DFT results

Mo2 S10 Ta2 W1, W(Ta)^0 center (site 1 of 2) in a sheet, 30-atom cell by HSE06 -> calculated widest gap near the Fermi level 1.243 eV, calculated gap between filled and empty levels 0.000 eV
P2 S7 in P-1, V(S)^0 center (site 1 of 7), 36-atom cell by vdW-DF-C09 -> calculated widest gap near the Fermi level 0.960 eV, calculated gap between filled and empty levels 0.960 eV